Ga2TeS in P-3m1 (P-3m1 order with 0% unlike pairs) was studied in r2SCAN+D3(BJ), where its mean atomic volume equals 26 A^3/atom.

tetragonal chromium copper zinc nitride CrCu₂ZnN in P4/mmm ((001) biaxial strain, ε = -4.5%) was studied in HSE06, where its density of states within about 0.2 eV of the Fermi energy equals 0.166 states/eV per atom, its near-E_F spin polarization equals -22.32 % and its largest local spin magnetic moment μ_spin equals 2.801 Bohr magnetons.

trigonal ordered Sb₂S₁.₅SeTe₀.₅ in P3m1 (-0.75% strain applied along the [1-100] axis) was studied in HSE06+D3, where its lattice parameter a equals 3.955 Å, its c lattice constant equals 19.70 Å, its ρ equals 5.379 g/cm³, its ⟨d_NN⟩ equals 2.771 Å, its d_min(S–first shell) equals 2.635 Å and its d_max from S to its first coordination shell equals 2.894 Å.

Within SG4, TaRu4Al3 in Cmmm (remark: doubtful) is found to have a density of states within about 0.4 eV of the Fermi energy of 0.539 states/eV per atom.

Within LDA, 1T-VTe2 in P-3m1 (+1% uniaxial strain along [0001]) is found to have a density of states within about 0.2 eV of the Fermi energy of 0.843 states/eV per atom, a Fermi velocity averaged over the Fermi surface of 2.830 10⁵ m/s, a near-E_F spin polarization of -1.73 %, a largest local spin magnetic moment μ_spin of 0.460 Bohr magnetons, a magnetocrystalline anisotropy constant K (K > 0 for an easy axis) of -0.761 MJ/m³ and an atomic orbital magnetic moment (most magnetic element) of 0.000 Bohr magnetons.

Within LC-ωPBE, cubic CsN₂Sb in Fd-3m is found to have a calculated band-gap energy of 7.1 eV.

Within BEEF-vdW, trigonal Rh-Ni-Ga compound Rh₃NiGa₂ in P-3m1 (-2% strain applied along the [1-100] axis) is found to have a density of states within about 0.2 eV of the Fermi energy of 0.800 states/eV per atom, a near-E_F spin polarization of -44.74 % and a largest local spin magnetic moment μ_spin of 0.690 Bohr magnetons.

Within GGA-PBEsol, η-uranium trioxide (shear strain of +5.4% between the [100] and [010] directions) (remark: doubtful: two programs disagree under PBEsol) is found to have a shear component of the stress tensor of 5.667 GPa.

tetragonal Ag₂CuFeO₈P₂ in P-4 (+1.5% strain applied along the [001] axis) was studied in HSE06 (remark: doubtful: it relaxed to a cell whose proportions differ from the given one's by over 8%), where its largest local spin magnetic moment μ_spin equals 3.538 Bohr magnetons, its strain energy E_s equals 0.190 meV/atom and its tension-positive uniaxial stress equals 0.271 GPa.

tetragonal BaO₆SrTaZr in P4/nmm (shear strain of +0.75% between the [001] and [110] directions) was studied in r2SCAN-L, where its density of states within about 0.4 eV of the Fermi energy equals 0.203 states/eV per atom.

Within HSE06, triclinic indium lead sulfide In₂PbS₅ in P1 (in the In₂SnS₅ lattice) is found to have a calculated band-gap energy of 1.9 eV.

Within r²SCAN, tetragonal Nb-Ti-Mo-Co compound NbTiMoCo in P4mm (remark: doubtful: it includes the strain energy of another functional's geometry) is found to have a formation energy of -0.1 eV per atom.

Within rev-vdW-DF2, trigonal ordered HfS₀.₅Se₁.₅ in P3m1 ((0001) biaxial strain, ε = -3%) is found to have a mean atomic volume of 23 A^3/atom.

trigonal ordered Sc₀.₅Ga₀.₅N in P3m1 was studied in GGA-PBEsol (remark: doubtful), where its birefringence (n_e − n_o) equals -0.038.

Within HSE06, cubic ordered Ba₀.₇₅Sr₀.₂₅Po in Pm-3m is found to have a lattice parameter a of 7.104 Å, a ρ of 6.187 g/cm³ and a ⟨d_NN⟩ of 3.552 Å.

GeSi5 in P2/c (+2% biaxial strain in the (001) plane) was studied in HSE06, where its effective mass of electrons equals 0.27 m0.

Within GGA-PBEsol, trigonal Fe-Co-In compound FeCoIn in P3m1 is found to have a ρ of 9.397 g/cm³, a ⟨d_NN⟩ of 2.545 Å, a lattice parameter a of 4.208 Å, a c lattice constant of 5.291 Å and a d_avg (In site to first-shell neighbours) of 2.722 Å.

Within GGA-PBEsol, tetragonal ordered Cd₀.₂Hg₀.₈Se in I-4 ((001) biaxial strain, ε = -4.5%) is found to have a mean atomic volume of 28 A^3/atom.

Within MACE-MPA-0+D3(BJ) (machine-learned potential), orthorhombic Cl₂OZn₂ in Fddd (+1.5% strain applied along the [001] axis) is found to have a mean atomic volume of 17 A^3/atom.

gamma′-AlPt₃ (+1.6% equibiaxial strain in (110), other strain components zero) was studied in LAK, where its density of states within about 0.2 eV of the Fermi energy equals 0.721 states/eV per atom, its Fermi velocity averaged over the Fermi surface equals 3.808 10⁵ m/s, its strain energy E_s equals 10.69 meV/atom and its mean in-plane normal stress in the tension-positive convention equals 6.857 GPa.

Ti8Fe6IrPt in I4/mmm was studied in PET-OMat-S (machine-learned potential), where its B_0 equals 183 GPa.

Within TASK, orthorhombic In₂SSe₂ in Immm (in the Sc₂SSe₂ lattice) is found to have a calculated band-gap energy of 0.5 eV.

orthorhombic CPSc₃ in Cmcm was studied in PET-OMAD-S (machine-learned potential), where its mean atomic volume equals 16 A^3/atom.

Within r²SCAN, Ta2NbSiC4 in P3m1 is found to have a density of states within about 0.2 eV of the Fermi energy of 0.453 states/eV per atom.